First-principles data

Task: estimate the HSE06 result for InBO2 (R3c) (carriers: holes).
Answer: minimum effective mass of holes over all directions at the HSE06 level 0.27 m_e, HSE06 hole effective mass along the heaviest direction 0.61 m_e, assured hole density-of-states effective mass (HSE06) 0.70 m_e, hole Fermi surface complexity factor (HSE06) 2.1, assured Nv*K* for holes (HSE06) 2.1 and minimum vertical separation between the two highest valence bands near the VBM (HSE06) 0.99 eV

Q: What does HSE06 give for TiSnO3 (P-31c) (carriers: holes)?
A: The minimum effective mass of holes over all directions at the HSE06 level is 0.47 m_e, the HSE06 hole effective mass along the heaviest direction is 0.49 m_e, the assured hole density-of-states effective mass (HSE06) is 0.47 m_e, the hole Fermi surface complexity factor (HSE06) is 1.0, the assured Nv*K* for holes (HSE06) is 1.0 and the minimum vertical separation between the two highest valence bands near the VBM (HSE06) is 0.64 eV.

Q: What does HSE06 give for ZrNbWO6(AsO4) (P42) (carriers: holes)?
A: The minimum effective mass of holes over all directions at the HSE06 level is 0.20 m_e, the assured hole density-of-states effective mass (HSE06) is 2.90 m_e, the hole Fermi surface complexity factor (HSE06) is 20.7, the assured Nv*K* for holes (HSE06) is 11.3 and the minimum vertical separation between the two highest valence bands near the VBM (HSE06) is 0.30 eV.

Task: estimate the HSE06 result for GeSe (R-3m) (carriers: holes).
Answer: minimum effective mass of holes over all directions at the HSE06 level 0.34 m_e, HSE06 hole effective mass along the heaviest direction 0.63 m_e, assured hole density-of-states effective mass (HSE06) 0.98 m_e, hole Fermi surface complexity factor (HSE06) 2.8, assured Nv*K* for holes (HSE06) 2.8 and minimum vertical separation between the two highest valence bands near the VBM (HSE06) 2.65 eV